First-principles data

Within SevenNet-l3i5 (machine-learned potential), orthorhombic Ba3TaTi2O9 in Cmmm, no. 65 (under uniaxial strain of +1% in the [001] direction) is found to have a volume per atom of 13.6 Å^3/atom.
monoclinic WTi3Si4 in Pm, no. 6 was studied in PW91 (remark: doubtful: it includes the strain energy of another functional's geometry), where its ΔEf equals -0.55 eV per atom.
Within r2SCAN, trigonal Zr4Al2CN in P-3m1, no. 164 ((0001) plane strained biaxially by +2.4%) is found to have a D(E) averaged from about 0.2 eV below to about 0.2 eV above EF of 0.303 states/eV per atom.
tetragonal Si2CGe in P-4m2, no. 115 ((001) biaxial strain, ε∥ = +2%, ε⊥ = 0) was studied in PET-OMAD-S (machine-learned potential), where its ΔE vs. the undeformed cell equals 9.437 meV atom⁻¹ and its mean in-plane stress σ∥ (positive = tensile) equals 4.828 GPa.
tetragonal Sr2CaHf3O9 in P4/mmm, no. 123 (at 4.5 GPa) was studied in r2SCAN, where its a equals 4.061 Å, its lattice parameter c equals 12.18 Å, its density ρ equals 7.394 g/cm³, its avg. NN distance rNN equals 2.194 Å and its mean distance between the hafnium site and the 6 closest atoms equals 2.031 Å.
Within optB86b-vdW, PbHfO2S in P4/mmm is found to have a conduction-band effective mass of 0.18 m₀.
trigonal Pb2GeSe3 in P-3m1, no. 164 ((10-10) plane strained biaxially by -0.5%) was studied in PBEsol, where its ΔE vs. the undeformed cell equals 0.446 meV atom⁻¹ and its mean in-plane stress σ∥ (positive = tensile) equals -0.497 GPa.
Within PBE+U, hexagonal TmEuNi8B2 in P6/mmm, no. 191 is found to have a volume per atom of 12.5 Å^3/atom.
Within PBEsol, Nb8C3N5 in Amm2 (+1.5% uniaxial strain along [010]) is found to have a D(E) averaged from about 0.4 eV below to about 0.4 eV above EF of 0.426 states/eV per atom, a ΔE vs. the undeformed cell of 5.560 meV atom⁻¹ and a uniaxial stress (+ tensile, − compressive) of 11.10 GPa.
Within r2SCAN, Ta2Cr2TiC5 in I4/mmm (on the lattice of Ta2W2TiC5) is found to have an avg. NN distance rNN of 2.111 Å and a mean distance between the chromium site and the 6 closest atoms of 2.189 Å.
Within revPBE, Re2V2S7Se in Pm (remark: doubtful: it includes the strain energy of another functional's geometry) is found to have a ΔEf of -0.47 eV per atom.
orthorhombic Pb3S2Se in Cmcm, no. 63 was studied in PBE, where its conduction-band effective mass equals 0.15 m₀.
rhombohedral GeSnPCl in R3m, no. 160 was studied in PBEsol, where its B0 equals 48 GPa.
orthorhombic CaMgHfGe2 in Cmmm, no. 65 ((001) plane strained biaxially by +2%) was studied in PBEsol, where its a equals 9.981 Å, its cell parameter along the b axis equals 10.49 Å, its lattice parameter c equals 3.959 Å, its density ρ equals 6.217 g/cm³, its avg. NN distance rNN equals 2.739 Å and its minimum distance from Ca to its nearest neighbors equals 2.923 Å.
orthorhombic Sn2TiSiO8 in Cmm2, no. 35 was studied in PBE, where its volume per atom equals 11.0 Å^3/atom.
Within HSE03, monoclinic Bi2RuFeO6 in C2/m, no. 12 (at 1.5 GPa) is found to have a largest on-site spin moment of 4.189 Bohr magnetons.